Simulation summary

Calculations on the SiH3OC(CH3)(CHC(CH3)(O)) surface species on Mo(321) with rev-vdW-DF2 (remark: this method missed its lab check on binding energies; a lower, chelated state may have been missed; some starts fell apart, so it may be short-lived) yield a free energy of adsorption with harmonic vibrational contributions at 200 °C and 10 Pa of -2.74 eV, a free energy of adsorption with harmonic vibrational contributions at 300 °C and 10 Pa of -2.41 eV and a free energy of adsorption with harmonic vibrational contributions at 400 °C and 10 Pa of -2.08 eV. Calculations on orthorhombic Rh2Si(111) surface (Pnma) (outer planes as cut: Si/Rh/Rh/Si at depths of 0.0/0.1/0.3/0.4 Å, axes: 5.5 × 3.9 × 7.4 Å) with r2SCAN+rVV10//rev-vdW-DF2 (remark: not checked against measurements) yield a workfunction of 4.74 eV. With scalar-relativistic r2SCAN, we obtain for the Ne + Ta system (two neutral atoms in free space) (neon projectile, tantalum target at rest, energies in the laboratory system, classical scattering by the repulsive branch of the lowest state identified) (remark: not checked against measurements) a nuclear stopping cross section at 111 eV of 65.6 eV Å², a nuclear stopping cross section at 333 eV of 117 eV Å², a nuclear stopping cross section at 1112 eV of 205 eV Å² and a nuclear stopping cross section at 3335 eV of 306 eV Å². Calculations on the reaction O-H* + MoCl5 → O-MoCl4* + HCl at a full inhibitor layer of butylphosphonic acid (bound by BuPO3H2 + OH* → PC4H10O3* + H2O; 5.6 per nm²), less one molecule per cell, on Cu2O(100) with 5.6 bridging OH per 100 Å² (model for the native oxide on copper) (1.43 nm² slab cell, gas phase at 10 Pa) with transition-state theory on HSE06-D3(BJ)//r2SCAN+rVV10 (remark: not checked against measurements; a higher saddle may lie on the way; a surface atom is drawn up, over an unknown barrier; an unconfirmed saddle; its electronic state is in doubt; the adsorbed precursor is ionized, so this holds only at about one per cell; the reference layer relaxed to a lower form; with estimated vibrations) yield a log₁₀ of the net reaction rate per surface site (s⁻¹) at 250 °C, side reactions ignored of -4.4, a log₁₀ of the net reaction rate per surface site (s⁻¹) at 400 °C, side reactions ignored of -2.8 and a log₁₀ of the net reaction rate per surface site (s⁻¹) at 550 °C, side reactions ignored of -1.8. With DFT-LDA, we obtain for monoclinic (P21/c) Hf0.5Zr0.5O2 with Y on 12.5% of the cation sites and compensating vacancies on 3.12% of the O sites (clamped to the polar phase's (111) plane at +2% biaxial strain, in its own lowest orientation, one quasi-random Hf14Zr14Y4O62 cell) (remark: not checked against measurements) a calculated band gap (counting any defect levels) of 3.55 eV. With r2SCAN-D4//ωB97X-D3(BJ), we obtain for the dipolar dissociation (DD) channel e⁻ + TaCl5(CO) → Cl⁻ + [TaCl4(CO)]⁺ + e⁻ (gas phase) (remark: not checked against measurements) a thermochemical onset at 0 K of 7.22 eV. Calculations on a P4mm BaTiO3(001) slab between two SrO-terminated SrRuO3(001) electrodes held at the same potential (single-domain TiO2-terminated slab at -1% biaxial misfit strain, 17 cation layers thick, cubic perovskite SrRuO3 constrained to the slab's in-plane lattice, abrupt contacts) with PBEsol with a finer k-mesh on r2SCAN+rVV10 geometries (remark: the same calculation in HSE06 missed its lab check; sensitive to spin; a band edge is near the Fermi level in r2SCAN+rVV10, so carriers may spill into the film) yield an electron Schottky barrier height with polarization pointing away from the interface of 0.96 eV, an E_C − E_F at the interface that the polarisation points towards of 0.07 eV, an E_F − E_V at the interface that the polarisation points away from of 0.86 eV and a hole barrier Φ_h at the interface with positive bound polarization charge of 1.75 eV. Calculations on vacant O site in amorphous In–Ga–Zn oxide (In:Ga:Zn = 2:1:1) (averaged over sites, Fermi level at E_C, chemical potential from ½O2) with r²SCAN (remark: a learned potential made the glass; not checked against measurements) yield a formation energy of the defect in the +2 charge state of 2.75 eV. With ωB97M-V//ωB97X-D3(BJ), we obtain for gaseous SnHEt3 (name: triethylhydridotin) (remark: the ion is at best metastable) a Sn(5p) character of the attached electron's orbital at the anion's equilibrium geometry of 38 %, a H(1s) character of the attached electron's orbital at the anion's equilibrium geometry of 20 %, a C(2p) character of the attached electron's orbital at the anion's equilibrium geometry of 16 %, a Sn(5s) character of the attached electron's orbital at the anion's equilibrium geometry of 14 %, a C(2s) character of the attached electron's orbital at the anion's equilibrium geometry of 5 % and an excess-electron orbital weight outside the occupied free-atom shells (relaxed anion) of 7 %. Calculations on a N monovacancy in beta-Si3N4 (charge 0, spin 1/2, on the N site with 3 Si at a mean 1.73 Å, about Cs symmetry, nucleus: Si with 3 N at 1.75 to 1.77 Å, 2.99 Å from the atom with the most spin) with HSE yield a spin density integrated over the atom's Voronoi cell of 0.102 electrons, a l = 0 projected spin population in the atom's PAW sphere of 0.008 electrons, a N_p↑ − N_p↓ in the atom's PAW sphere of 0.019 electrons and an atomic d spin population ρ_d (PAW sphere) of 0.012 electrons. Calculations on PtCl2(CO)2 + HCOOH → Pt(HCOO)Cl(CO)2 + HCl (gas-phase protonolysis) with CCSD(T)//ωB97X-D3(BJ) (remark: the same calculation in ωB97M-V missed its lab check on activation energies; its basis overbinds saddles with such heavy atoms, so the barrier is probably too low) yield a singlet TS enthalpy relative to isolated reactants (T = 298 K) of 37.2 kJ/mol. Calculations on an O atom (bonded to 1 In and 2 Ga; 3.97 Å from the defect) at interstitial H (charge -1; as H on metal; nearest metals Zn at 1.7 Å, In at 1.9 Å, Zn at 2.6 Å, Zn at 3.4 Å and Ga at 3.4 Å) in amorphous InGaZnO4 with r²SCAN (remark: not checked against measurements; a learned potential made the glass; usually not the lowest form at this charge; without the cell's charged background, about 0.2 eV higher per unit of positive charge; with the core hole its sign may differ) yield an O 1s BE shift (initial state only) vs. mean O BE of the defect-free film of -0.25 eV and an O 1s binding energy shift in the initial-state approximation, relative to the same atom without the defect of -0.11 eV. With HSE, we obtain for a vacancy–C defect pair (V_O–C_O) in o-HfO2 (Pca21) (minimum-energy configuration at every charge state) (remark: not checked against measurements) a relaxation volume at charge -2, Fermi level at the top of the valence band of 5.8 Å3, a relaxation volume for q = -2, E_F at the CBM of 3.0 Å3, a rate of change of the formation energy with equibiaxial tensile strain in (001), charge -2, Fermi level at the top of the valence band of -137 meV/% and a slope of defect formation energy vs. tensile strain, uniaxial stress along [100], charge -2, Fermi level at the valence band edge of 3 meV/%. Calculations on a surface Ru atom (bonded to H and 9 Ru; level with the adsorbate-free surface's top heavy atom; one of 2 alike) beside reacted trisilylamine (split into H6NSi3 (on Ru) and 3 × H (on Ru)) on adsorbate-free Ru(0001) (areal coverage of 0.99 per square nanometer) with r2SCAN on r2SCAN+rVV10 geometries (remark: other products may be lower) yield a ground-state QTAIM charge of Ru of 0.04 e and a Bader charge of Ru with the core hole (hole charge included) of -0.25 e. With DD-PBE0 on HSE06 geometries, we obtain for a zinc–oxygen divacancy (V_Zn–V_O) in ZnO (charge +2, spin 1, about Cs symmetry, nucleus: Zn with 4 O at 1.90 to 2.00 Å, 4.69 Å from the atom with the most spin) (remark: the isotropic part lacks core polarization) a ⁶⁷Zn isotropic hyperfine interaction A_iso of -2.12 MHz and a ⁶⁷Zn anisotropic hyperfine constant b (A∥ = a + 2b) of 0.23 MHz. With PBEsol on HSE06 geometries, we obtain for As on Si's site next to a vacancy of Si in α-quartz SiO2 (P3221) (charge 0, spin 1/2, about C1 symmetry, nucleus: As with 4 O at 1.60 to 1.73 Å, part of the defect, 3.85 Å from the atom with the most spin) (remark: the isotropic part lacks core polarization; in a test radical the isotropic part was over 25% off the all-electron value) a Fermi contact hyperfine constant of ⁷⁵As of -1.06 MHz and a ⁷⁵As anisotropic hyperfine constant b (A∥ = a + 2b) of 0.21 MHz. With DFT-LDA, we obtain for Ce-doped monoclinic HfO2 (P21/c) with 6.25% of cation sites substituted (ε_xx = ε_yy = -3% referred to the polar phase's (001) plane, this phase's own lowest-energy orientation, one SQS realization, Hf30Ce2O64) (remark: not checked against measurements) a shortest lattice parameter of the pseudocubic cell of 4.856 Å, an intermediate pseudocubic lattice parameter of 5.044 Å and a longest pseudocubic lattice parameter of 5.370 Å. With rev-vdW-DF2, we obtain for single Cr atom on freestanding 1H-NbS2 monolayer with one S vacancy in the top S layer (deposited from above, final relaxed position, 47 atoms in the periodic sheet) a work function on the side with the atom of 5.65 eV. Calculations on a C–B defect pair (C_i–B_Si) in 4H-SiC (P63mc) (4H polytype, charge -1, on the Si site with 4 C at 1.88 to 1.89 Å, atom: C with 1 B at 1.48 Å and 2 C at 1.60 Å, part of the defect) with r²SCAN yield a C Bader charge q (ground state) of -1.10 e. With rev-vdW-DF2 with HSE06 band edges, we obtain for C on Sn's site in α-SnO (P4/nmm) (with the pure elements as reservoirs) (remark: an unsure finite-size correction; not checked against measurements) a formation energy with the Fermi level at midgap of 3.99 eV and an equilibrium charge state for a mid-gap Fermi level of 0.00 e. Calculations on GeCl4 adsorbed on amorphous Si2N2O surface terminated with 1.7 NH2, 3.4 OH and 3.4 NH groups per nm² (1.18 nm² of surface per supercell) with HSE06-D3(BJ)//r2SCAN+rVV10 (remark: not checked against measurements; includes a surface proton's move; one patch of a glass that a learned potential made; the slab has a lower form) yield a molecular ΔE_ads (negative for binding) of -0.83 eV. Calculations on a free-standing [001] nanowire (d = 1.26 nm) of orthorhombic NiSi (Pnma) (58 atoms/cell, cell formula Ni29Si29) with r²SCAN yield a proportion of bulk bonds up to 2.72 Å long missing from the unrelaxed as-cut structure of 19 % and an undercoordinated atom fraction (as cut, before relaxation) of 53 %. Calculations on wurtzite Al0.75Sc0.25N co-doped with Zn (8.33% of cation sites) and Zr (8.33% of cation sites) (σ = 0, single SQS configuration, Al28Sc12Zr4Zn4N48) with r²SCAN (remark: the same calculation in r2SCAN+rVV10 missed its lab check) yield a high-frequency relative permittivity ε_∞ perpendicular to c of 5.25 and an ε_∞,∥ of 5.53. With r²SCAN, we obtain for interstitial Ag in B-Ta2O5 (C2/c) (remark: a lower state may be missing; the spin is unsure) a number of unpaired spins in charge state +5 of 0.0, a number of unpaired spins in charge state +4 of 1, a number of unpaired spins in charge state +2 of 1, a number of unpaired spins in charge state +1 of 0.0, an Ag local moment for q = +4 (PAW sphere) of 0.26 μB and an Ag local moment for q = +2 (PAW sphere) of 0.43 μB. Calculations on the reaction N-H* + HfCp(OMe)3 → N-Hf(OMe)3* + CpH (HfCp(OMe)3 = (cyclopentadienyl)trimethoxohafnium) on (3 NH2 + 1 NH3) per 4 top Al atoms on AlN(0001) (1.00 nm² slab cell, gas phase at 10 Pa) with transition-state theory on ωB97M-V//r2SCAN+rVV10 (remark: r2SCAN+rVV10 missed its lab check on sticking probabilities; a lower path may exist; the polar slab has an unscreened field; with estimated vibrations) yield a log₁₀ of the net reaction rate per surface site (s⁻¹) at 150 °C, side reactions ignored of -19.4, a log₁₀ of the net reaction rate per surface site (s⁻¹) at 250 °C, side reactions ignored of -16.7, a log₁₀ of the net reaction rate per surface site (s⁻¹) at 350 °C, side reactions ignored of -14.9 and a log₁₀ of the net reaction rate per surface site (s⁻¹) at 450 °C, side reactions ignored of -13.6. Calculations on H at an interstitial site in GaN (charge 0, spin 1/2, about C3v symmetry, nucleus: Ga with 4 N at 1.94 to 1.96 Å, 3.8 Å from the atom with the most spin, mean of 3 alike) with PBEsol on HSE06 geometries (remark: this charge is never the stable one) yield a nuclear quadrupole coupling constant (NQCC) of gallium-69 of 2.56 MHz and a spin density integrated over the atom's Voronoi cell of 0.003 electrons. Calculations on the gas-phase reaction AlH2(dmap) → AlH(CH3N(CH3)CH2CH(CH2)O) + H2 (dmap: 1-dimethylamino-2-propoxide) with transition-state theory on CCSD(T)//PBE0-D3(BJ) with Lindemann falloff (remark: the same calculation in ωB97M-V missed its lab check on main-group rates) yield a log10 k(T, p) in s⁻¹ for T = 300 °C, p = 100 Pa, bath gas N2 of -11.7. Calculations on Ba-doped Sr2TiO4 (Ruddlesden-Popper phase, 2 Sr replaced per 4 formula units) (lowest arrangement found, stress-free, space group Pmma) with r2SCAN+rVV10 (remark: not checked against measurements) yield a proportion of the valence band edge derived from oxygen states of 0.95 and a fraction of Ti character at the bottom of the conduction band of 0.95. Calculations on one Y atom on free-standing graphene with a divacancy whose 4 rim atoms are replaced by O with r2SCAN+rVV10 (remark: not checked against measurements; leaving the opening costs more) yield an activation energy for penetration of the sheet from its lowest-energy site of 1.75 eV. Calculations on an O atom (neighbours Zn at 1.90 Å (which has 4 O), Zn at 1.99 Å (4 O), Zn at 2.01 Å (4 O), Zn at 2.05 Å (4 O); 2.31 Å from the defect) at interstitial H (charge -1; as H on metal; nearest metals Zn at 1.8 Å, In at 1.9 Å, Zn at 2.0 Å, Zn at 3.0 Å and In at 3.1 Å) in a-In-Zn-O (cation ratio In:Zn = 1:1) with HSE06 on r2SCAN geometries (remark: such values missed their lab check; a learned potential made the glass; it may ionize in a larger cell; usually not the lowest form at this charge; the sign means little, as η is near 1) yield a ¹⁷O quadrupole coupling constant (C_Q) of -2.42 MHz and a η (EFG) of 0.96. Calculations on polar orthorhombic (Pca21) ZrO2 with Y on 12.5% of the cation sites and F on 6.25% of the anion sites (no applied stress, random alloy modelled by one Zr28Y4O60F4 SQS, single-domain, axis convention: 1 the longest axis, 3 parallel to P on the fluorite-referenced branch) with GGA-PBEsol (remark: not checked against measurements) yield an e33 piezoelectric coefficient of -1.26 C/m², an e31 piezoelectric coefficient of -1.22 C/m², an e32 piezoelectric coefficient of -1.40 C/m², an e15 piezoelectric coefficient of -0.18 C/m² and an e24 piezoelectric coefficient of 0.68 C/m². Calculations on wurtzite AlN with Zn on 8.33% of the cation sites and Zr on 8.33% of the cation sites ((0001) film at -3% biaxial strain, one quasi-random Al40Zn4Zr4N48 cell, single domain) with r²SCAN (remark: the same calculation in r2SCAN+rVV10 missed its lab check) yield an out-of-plane d33,f of a substrate-clamped film of 2.96 pm/V.